formula & space group & system & method & remark & result \\
\hline
C$_7$H$_{14}$ClN$_{10}$NdO$_6$ & P$\bar{1}$, no. 2 & H vacancy, Wyckoff position 2i (0.48, 0.34, 0.74), chemical potentials set by the decomposition products & r2SCAN+rVV10 with HSE06 band edges & further charges may be stable & formation energy (charge 0, Fermi level at VBM) 1.73 eV; formation energy (charge -1, Fermi level at VBM) 3.78 eV \\
hexagonal perovskite MgBa$_3$Sb$_2$O$_9$ & - & O vacancy, lattice site 6h, frac. coords 0.52 0.04 0.25, in the growth limit where the defect forms most readily & r2SCAN with HSE06 band edges & - & formation energy (charge +2, Fermi level at VBM) -3.42 eV; formation energy (charge +1, Fermi level at VBM) -0.86 eV; formation energy (charge 0, Fermi level at VBM) 1.77 eV; formation energy (charge -1, Fermi level at VBM) 5.81 eV; formation energy (charge -2, Fermi level at VBM) 9.94 eV \\
ZnSe2O5 & Pbcn & interstitial O, in equilibrium with the phases into which the crystal would decompose & r2SCAN with HSE06 band edges & further charges may be stable & formation energy (charge 0, Fermi level at VBM) 2.63 eV; formation energy (charge -1, Fermi level at VBM) 4.68 eV; formation energy (charge -2, Fermi level at VBM) 6.75 eV \\
cadmium germanium diphosphide chalcopyrite & - & Cd vacancy, defect formation energy minimized over growth conditions & r2SCAN with HSE06 band edges & - & formation energy (charge +2, Fermi level at VBM) 1.86 eV; formation energy (charge +1, Fermi level at VBM) 2.15 eV; formation energy (charge -1, Fermi level at VBM) 2.95 eV; formation energy (charge -2, Fermi level at VBM) 3.18 eV \\
Bi$_4$O$_4$Se$_3$ & Amm2, no. 38 & O vacancy, 2a position (0, 0, 0.58), optimal growth conditions for forming this defect & r2SCAN with HSE06 band edges & further charges may be stable; By its imaginary polar vibration the perfect crystal would distort at 0 K, and these numbers are for the undistorted form & formation energy (charge +2, Fermi level at VBM) 0.86 eV; formation energy (charge 0, Fermi level at VBM) 1.84 eV; formation energy (charge -2, Fermi level at VBM) 3.40 eV \\
alpha-Hf(HPO$_4$)$_2$·H$_2$O & - & Cl-on-O substitution, site 4e, (x, y, z) = (0.27, 0.72, 0.77), μ limit with the lowest defect E$_{form}$ & r2SCAN+rVV10 with HSE06 band edges & - & formation energy (charge +1, Fermi level at VBM) -2.12 eV; formation energy (charge -1, Fermi level at VBM) 6.53 eV \\
ordered In$_{0.875}$Ga$_{0.125}$P & F$\bar{4}$3m, no. 216 & Mg-on-In substitution, at (0.0, 0.25, 0.25), Wyckoff 24g, synthesis conditions most conducive to this defect & r2SCAN+rVV10 with HSE06 band edges & - & formation energy (charge 0, Fermi level at VBM) 1.18 eV; formation energy (charge -1, Fermi level at VBM) 1.23 eV \\
silver gallium aluminum oxide (Ag$_2$GaAlO$_4$) & P$\bar{3}$m1, no. 164 & Al vacancy, in equilibrium with the host's decomposition products & r2SCAN with HSE06 band edges & - & formation energy (charge +1, Fermi level at VBM) 6.27 eV; formation energy (charge -2, Fermi level at VBM) 7.07 eV; formation energy (charge -3, Fermi level at VBM) 8.51 eV \\
BaAs$_2$O$_6$ & C2/c, no. 15 & O vacancy, Wyckoff site 8f, x = 0.18, y = 0.38, z = 0.04, optimal growth conditions for forming this defect & r2SCAN with HSE06 band edges & further charges may be stable & formation energy (charge +2, Fermi level at VBM) -3.01 eV; formation energy (charge +1, Fermi level at VBM) -0.44 eV; formation energy (charge 0, Fermi level at VBM) 1.53 eV \\
Ge5Si11 & P1 & Al on Ge's site, site 1a at 0.49 0.43 0.69, in the growth that favours it most & r2SCAN with HSE06 band edges & - & formation energy (charge 0, Fermi level at VBM) 0.85 eV; formation energy (charge -1, Fermi level at VBM) 0.88 eV \\
Al2BiSb & I-42d & Tb on Al's site, in the growth that favours it most & r2SCAN+rVV10 with HSE06 band edges & - & formation energy (charge 0, Fermi level at VBM) 1.91 eV; formation energy (charge -1, Fermi level at VBM) 3.30 eV; formation energy (charge -2, Fermi level at VBM) 4.88 eV \\
gold indium sulfide (AuInS) & P2$_1$/c, no. 14 & native In interstitial, defect formation energy minimized over growth conditions & r2SCAN with HSE06 band edges & - & formation energy (charge +1, Fermi level at VBM) 1.08 eV; formation energy (charge 0, Fermi level at VBM) 2.44 eV; formation energy (charge -1, Fermi level at VBM) 3.95 eV \\
hafnium tin oxide (HfSnO$_4$) & Cmmm, no. 65 & Sb-on-Sn substitution, defect formation energy minimized over growth conditions & r2SCAN with HSE06 band edges & - & formation energy (charge +1, Fermi level at VBM) -2.88 eV; formation energy (charge -1, Fermi level at VBM) 4.32 eV \\
RbSbBrF$_3$ & P$\bar{1}$, no. 2 & Sn-on-Sb substitution, defect formation energy minimized over growth conditions & r2SCAN with HSE06 band edges & - & formation energy (charge +1, Fermi level at VBM) -0.26 eV; formation energy (charge 0, Fermi level at VBM) 1.38 eV; formation energy (charge -1, Fermi level at VBM) 3.04 eV \\
ScCuSrSe$_2$S & Cmcm, no. 63 & Mg-on-Sc substitution, defect formation energy minimized over growth conditions & r2SCAN with HSE06 band edges & - & formation energy (charge 0, Fermi level at VBM) 0.92 eV; formation energy (charge -1, Fermi level at VBM) 0.94 eV \\
Bi2Te3 & C2/m & Zr on Bi's site, site 4i at 0.23 0 0.69, in the growth that favours it most & r2SCAN+rVV10 with HSE06 band edges & - & formation energy (charge +1, Fermi level at VBM) 0.18 eV; formation energy (charge 0, Fermi level at VBM) 0.71 eV; formation energy (charge -1, Fermi level at VBM) 1.65 eV \\